First-principles data

1. N5Sc3Ti3 (space group C2/m, no. 12), O(i): r2SCAN meta-GGA (remark: with one N atom pushed out of its site) interstitial oxygen binding energy 5.74 eV, volume occupied by a single inserted O atom -1.6 Å^3
2. A15 IrTi3 (space group Pm-3n, no. 223), O(i): r2SCAN meta-GGA interstitial oxygen binding energy 3.67 eV, volume occupied by a single inserted O atom 9.8 Å^3, change in the cell's net magnetic moment due to a single oxygen interstitial -3.2 Bohr magnetons
3. Hf2ReRh (space group Fm-3m, no. 225), O(i): r2SCAN meta-GGA interstitial oxygen binding energy 2.16 eV, volume occupied by a single inserted O atom 7.4 Å^3, change in the cell's net magnetic moment due to a single oxygen interstitial 0.00 Bohr magnetons
4. A15 AuZr3, O(i): r2SCAN meta-GGA interstitial oxygen binding energy 4.67 eV, volume occupied by a single inserted O atom 10.9 Å^3, change in the cell's net magnetic moment due to a single oxygen interstitial 0.00 Bohr magnetons
5. BaCs2O4Si (space group C2/m, no. 12), O(i): r2SCAN meta-GGA interstitial oxygen binding energy -0.21 eV, volume occupied by a single inserted O atom 12.6 Å^3, change in the cell's net magnetic moment due to a single oxygen interstitial 0.00 Bohr magnetons
6. AsHf2Sb (space group P63/mmc, no. 194), O(i): r2SCAN meta-GGA interstitial oxygen binding energy 2.00 eV, volume occupied by a single inserted O atom 10.1 Å^3, change in the cell's net magnetic moment due to a single oxygen interstitial 0.00 Bohr magnetons
7. HfSb (space group P213, no. 198), O(i): r2SCAN meta-GGA interstitial oxygen binding energy 2.85 eV, volume occupied by a single inserted O atom 11.7 Å^3, change in the cell's net magnetic moment due to a single oxygen interstitial 0.00 Bohr magnetons
8. Ba2CaLaFe4O10 (space group Pmmm), interstitial O: r2SCAN+U interstitial oxygen binding energy 2.58 eV, volume occupied by a single inserted O atom 9.5 Å^3, change in the cell's net magnetic moment due to a single oxygen interstitial 0.00 Bohr magnetons